## gaseous CH3CH(CH3)CH(CH3)CH3, 10 Pa in 100 Pa of N2
unimolecular rate theory on CCSD(T)//PBE0-D3(BJ) results
remark: the same calculation in ωB97M-V missed its lab check on main-group rates; faster routes may be missing
log10 of an upper bound on the total one-step unimolecular decomposition rate in s⁻¹ (100 °C): -28.4
log10 of an upper bound on the total one-step unimolecular decomposition rate in s⁻¹ (200 °C): -18.0
log10 of an upper bound on the total one-step unimolecular decomposition rate in s⁻¹ (300 °C): -11.2
log10 of an upper bound on the total one-step unimolecular decomposition rate in s⁻¹ (400 °C): -6.5
temperature at which an upper bound on the total one-step unimolecular decomposition rate reaches 0.01 s⁻¹: 535 °C

## amorphous InGaZnO4 with a surface OH density of 6.9 nm⁻², Cl atom (bonded to Ta; Cl-Ta 2.35 Å) of intact adsorbed TaCl5, coverage 0.86 per nm²
r2SCAN ΔSCF on r2SCAN+rVV10 geometries results
remark: its lab check passed, but had no case like this; one small patch, and a learned potential made the glass; the surface is metastable, as it has a lower form; at best metastable, as a reacted form is lower; a bond of the surface opens
core-level Cl 2p3/2 binding energy (from the vacuum level of the adsorbate-free surface, calibrated to one measured line): 202.98 eV

## HfZrO4 in Pc, Fe on Hf's site, polar orthorhombic phase, Hf and Zr in alternate (001) planes, charge +2, spin 2, about C1 symmetry, nucleus: Zr with 7 O at 2.01 to 2.35 Å, 3.28 Å from the atom with the most spin
r2SCAN on HSE06 geometries results
remark: hardly checked against measurements for such a metal; a lower, rearranged state exists; the ground state is unsure; the isotropic part lacks core polarization; in a test radical the isotropic part was over 25% off the all-electron value
axial ⁹¹Zr hyperfine coupling b (A∥ = a + 2b): -0.69 MHz

## gas-phase dissociative electron attachment e⁻ + Mg(OH)(OEt) → Mg(OEt) + OH⁻
PBE0-D3(BJ)//ωB97X-D3(BJ) results
remark: not checked against measurements
thermochemical threshold energy at 0 K: 2.80 eV